Simulation summary

Ge$_{2}$CO$_{2}$ [#119], -3% biaxial strain in the (001) plane, other dimensions held by HSE06@PBE => calculated direct gap E$_{g}$,dir 2.938 eV
MgCd$_{5}$Se$_{3}$Te$_{3}$ [#156] by DFT (PBEsol) => Debye temperature (elastic) 171.0 K
Cd2AsI [R-3m] by DFT-LDA => DOS within ~0.2 eV of E$_{F}$ 0.238 states/eV per atom, Fermi velocity averaged over the Fermi surface 6.570 10⁵ m/s, Hill-averaged shear modulus G$_{H}$ 19.18 GPa, Hill Young's modulus E$_{H}$ 51.36 GPa, c$_{11}$ 82.84 GPa, c$_{12}$ 41.50 GPa
Zr$_{2}$CN [#166], +0.5% biaxial strain in the (0001) plane by RPBE => average volume per atom 12.9 Å3/atom
MgCd$_{2}$PAs [#156], +3.6% uniaxial strain along [11-20] by SCAN => average volume per atom 21.5 Å3/atom
InGa5P3Sb3 [Cm] by PET-OMat-S (machine-learned potential) => average volume per atom 26.1 Å3/atom
YSc$_{2}$GaN$_{4}$ [#10] by DFT (PBE) => E$_{f}$ -1.35 eV/atom
MgFe$_{2}$O$_{4}$ [#141], +2.4% biaxial strain in the (100) plane by SevenNet-0 (machine-learned potential) (remark: doubtful) => strain energy E$_{s}$ 10.30 meV atom⁻¹, average in-plane stress (tensile positive) 6.237 GPa
Sr$_{4}$VCr$_{6}$O$_{16}$ [#44] by PBE+U => maximum local spin moment 2.880 μ_B
GeSi3 [C2], -4.5% biaxial strain in the (001) plane, other dimensions held by DFT (PBE) => strain energy E$_{s}$ 55.36 meV atom⁻¹, average in-plane stress (tensile positive) -9.510 GPa
SnZnSe$_{2}$, 2D form by DFT (PBEsol) => m$_{e}$* 0.28 m_0
CaPdF$_{6}$ [#148] by DFT (PBE) => softest optical mode frequency at q = 0 (negative if unstable) 88.92 1/cm, mean electronic dielectric constant ε$_{∞}$ 2.606, isotropically averaged refractive index n(λ → ∞) 1.614
TaNbO5 [I4mm] by HSE06@PBE => calculated energy band gap 3.16 eV
Cs$_{2}$AuAsI$_{6}$ [#123], on the lattice of Cs2AuSbI6 by r2SCAN meta-GGA => ⟨d$_{NN}$⟩ 3.167 angstrom, average As-site bond length (6 nearest neighbors) 2.932 angstrom
SrMnBi$_{2}$ [#119], +0.75% uniaxial strain along [110] by DFT (PBE) => magnetization M 0.00 Bohr magnetons per atom
ordered Zr$_{0.25}$Ti$_{0.75}$Se$_{2}$ [#115] by DFT (PBE) => calculated energy band gap 0.00 eV
In$_{2}$Ga$_{2}$Bi$_{3}$F$_{3}$ [#146] by DFT-LDA => average volume per atom 22.5 Å3/atom
TaWCN [#160] by DFT-LDA => DOS within ~0.2 eV of E$_{F}$ 0.324 states/eV per atom, Fermi velocity averaged over the Fermi surface 6.687 10⁵ m/s
CrSi2 [Fm-3m] by AM05 => DOS within ~0.2 eV of E$_{F}$ 0.822 states/eV per atom, Fermi velocity averaged over the Fermi surface 4.161 10⁵ m/s, spin polarization around the Fermi energy -9.91 %, maximum local spin moment 2.077 μ_B
Co6Pd [P-3m1], -1.5% biaxial strain in the (0001) plane by DFT (PBEsol) => strain perpendicular to the (0001) plane 0.965 %
GeSn$_{2}$C$_{2}$ [#160] by rev-vdW-DF2 => ρ 6.384 g/cm³, ⟨d$_{NN}$⟩ 2.166 angstrom, unit-cell parameter a 3.166 angstrom, c-axis length 60.07 angstrom, mean radius of the first coordination shell around the tin site 3.134 angstrom
ScMnSi [P-62m], spins alternating (0001) planes by DFT (PBEsol) => magnetization M 0.00 Bohr magnetons per atom
Ca$_{2}$Mn$_{2}$N [#123], -1% biaxial strain in the (001) plane by DFT (PBE) => strain perpendicular to the (001) plane 0.361 %
Mn$_{2}$Ir$_{5}$ZnP$_{2}$ [#55] by DFT (PBE) => maximum local spin moment 3.870 μ_B